First-principles data

compound	case	method	remark	core-level W 4f7/2 binding energy (from the Fermi level, calibrated to one measured line) [eV]	core-level W 4f7/2 binding-energy shift (relative to the substrate's own line) [eV]
clean W(110)	surface W atom (bonded to H and 10 W; level with the adsorbate-free surface's top heavy atom; one of 2 alike) beside reacted trisilylamine (split into H8NSi3 (on W) and H (on W)), coverage 0.88 per nm²	PBEsol ΔSCF on r2SCAN+rVV10 geometries	its lab check passed, but had no case like this; other products may be lower	31.22	-0.17